r2SCAN+rVV10 gives single Li adatom on a free-standing pristine 1H-WS2 monolayer (remark: this method missed its lab check) a binding energy (at its deepest site, against the free atom, positive if bound) of 1.45 eV, an energy relative to the free atom (at the transition state for passing through) of 3.22 eV, an energy relative to bulk Li (at its deepest site) of 0.17 eV and an energy relative to bulk Li (at the transition state for passing through) of 4.84 eV.
HSE06+rVV10 on r2SCAN+rVV10 geometries gives single Al atom on freestanding monolayer h-BN with one B vacancy (remark: the same calculation in r2SCAN+rVV10 missed its lab check) a binding energy (at its deepest site, against the free atom, positive if bound) of 11.38 eV, an energy relative to the free atom (at the transition state for passing through) of -11.11 eV, an energy relative to an adatom on the pristine sheet (at its deepest site) of -11.06 eV and an energy relative to an adatom on the pristine sheet (at the transition state for passing through) of -10.78 eV.